{"formula": "SrNi2As2", "sg": "I4/mmm", "case": "(101) surface, 3.8 Å film", "xc": "RPBE", "remark": "doubtful: it includes the strain energy of another functional's geometry", "surface energy [J/m2]": 0.7}
{"formula": "ordered Cs0.5K0.5F", "sg": "P4/mmm, no. 123", "case": "(1 1 0) surface plane, 11.4-Å-thick slab", "xc": "r2SCAN+D3(BJ)", "ionization potential [eV]": 5.5}